Simulation summary

Crystal & Space group & Case & Method & Average nearest-neighbor outward relaxation at the defect site [angstrom] & Maximum host-atom displacement [angstrom] \\
\hline
CoNiSi4 & R-3m & neutral Co vacancy, 24-atom cell & GGA-PBEsol & -0.044 & 0.121 \\
mixed-valence perovskite CsAuCl₃ & - & neutral Au vacancy (2-fold site), 30-atom cell & GGA-PBEsol & 0.443 & 0.443 \\
HfPtSi & F4̄3m & neutral Si vacancy, 24-atom cell & GGA-PBEsol & 0.076 & 0.076 \\
ordered MgS₀.₅Se₀.₅ & R3m & neutral Se-on-S antisite defect (site 2 of 2), 32-atom cell & r²SCAN & 0.081 & 0.107 \\